Computed values

* monoclinic Yb2HfTa2C5 [P2/m]: DFT-r2SCAN density 12.23 g/cm³, E_coh per atom 7.08 eV per atom, density of states at the Fermi level 0.382 per eV per atom
* triclinic Ru3Nb5O16 [P1], neutral O vacancy defect (v_O): DFT-r2SCAN vacancy-induced change in total magnetic moment 0.00 μ_B
* hexagonal Ti2AuO [P6_3/mmc]: DFT-r2SCAN (remark: the magnetic order is undecided) magnetic moment 0.1 Bohr magnetons per atom
* orthorhombic VMo2Si6 [C222], (131) facet: DFT-r2SCAN γ_surf 2.1 J/m2
* tetragonal SrPdS2 [I4_1/amd], neutral S vacancy defect (v_S), S-rich: r²SCAN+rVV10 defect formation enthalpy ΔHf 3.0 eV
* Zr3InC2Sb [R3m]: DFT-PBEsol atomic volume 17 Å³/atom
* Ta2VAu2C2 [R-3m], (0001) surface: DFT-r2SCAN γ_surf 1.1 J/m2
* hexagonal Sc2Mg3Sn3 [P6_3/mcm], (11-22) facet: DFT-r2SCAN vacuum work function 4.1 eV
* Hf2B2O7 [Pnma]: a learned potential, on a structure that the potential relaxed and DFT didn't equilibrium volume V0 from ML force field relaxation only (no DFT relaxation) 9.62 Å³/atom, MLIP formation energy (MLIP-relaxed structure, no DFT relaxation) -3.360 eV per atom, MLIP energy above competing phases (MLIP-relaxed structure, no DFT relaxation) 18 meV per atom
* monoclinic Ge12Sb [C2/m], (001) facet: RPBE (remark: relaxed again to a volume 9% larger than its try's) E_ads(H) from RPBE -0.16 eV, RPBE adsorption energy of OH -0.14 eV, RPBE ΔΔE_ads (H − OH) -0.02 eV
* orthorhombic AuO2 [Pnma]: r²SCAN+rVV10 B0 111 GPa
* trigonal ZnMnN2 [P3m1], compare: mixture: RPBE volume V from the Hammer–Hansen–Nørskov functional (RPBE) 10.35 Å³/atom, ΔEf (RPBE) 0.092 eV per atom, largest magnetic moment on any atom in GGA-RPBE 2.54 μ_B
* orthorhombic AgInSnSeS3 [Ima2]: DFT-r2SCAN atomic volume 23 Å³/atom
* tetragonal LaMnSi [P4/nmm]: DFT-r2SCAN modulus of rigidity 41 GPa, Young's modulus 100 GPa
* tetragonal LiHgGaGeP4 [I-4]: r²SCAN+rVV10 formation energy per atom -0.2 eV per atom
* monoclinic Ti2V2O7 [C2/m]: r²SCAN+U magnetic moment 0.0 Bohr magnetons per atom
* bixbyite Y2O3: r²SCAN+U formation energy per atom -4.0 eV per atom [experiment: formation enthalpy -1907 kJ/mol, or -3.953 eV/atom (298 K)]
* orthorhombic Zn7PdTa16O48 [Cmmm]: r²SCANh atomic volume 11 Å³/atom
* Cu2SiTeSe2 [Cc]: r²SCAN+rVV10 modulus of rigidity 31 GPa, Young's modulus 81 GPa
* rhombohedral MnCo3Al4 [R-3m], (01-18) facet: DFT-r2SCAN γ_surf 1.9 J/m2
* rhombohedral Sc2SbAs [R-3m]: DFT-r2SCAN formation energy per atom -1.3 eV per atom
* orthorhombic PoO2 [Pbca]: DFT-HSE06 computed energy band gap 3.5 eV
* vacancy-ordered double perovskite Rb2PtI6, (111) facet, against: TiO2: band alignment (HSE06, as a correction to r²SCAN+rVV10) (remark: about 0.6 eV more on a face of like energy) HSE06 hole injection barrier from rutile TiO2 -2.39 eV, HSE06 barrier height min(Φe, Φh) from TiO2 (rutile) -2.39 eV
* hexagonal KTi2CO2 [P6_3/mmc]: DFT-r2SCAN atomic volume 12 Å³/atom
* ZnAl3SnP5 [P1]: DFT-HSE06 computed energy band gap 2.1 eV
* monoclinic Li2CoN [P2_1/c]: DFT-r2SCAN (remark: the magnetic order is undecided) highest magnetic moment on any atom 1.74 μ_B, Js 0.00 T, energy by which FM order is favored over the best competing order -2 meV per magnetic atom
* low clinoenstatite MgSiO3, Cl interstitial (Cl_i): the study of a defect (r²SCAN, against HSE06's band edges) ΔHf of the defect at EF = E_VBM + Eg/2 in its most favorable growth limit 5.10 eV, interstitial incorporation energy of chlorine from its elemental phase, with the Fermi level at the centre of the band gap 3.90 eV
* hexagonal Ru3Pt [P-6m2]: DFT-r2SCAN magnetic moment 0.0 Bohr magnetons per atom
* monoclinic Ir9O [C2/m]: DFT-r2SCAN formation energy per atom 0.1 eV per atom
* hexagonal ZrBeSi [P6_3/mmc]: DFT-r2SCAN computed energy band gap 0.0 eV
* monoclinic K3Zn2(OH)2F5 [C2]: DFT-r2SCAN atomic volume 12 Å³/atom
* Hf [Fm-3m]: DFT-r2SCAN magnetic moment 0.0 Bohr magnetons per atom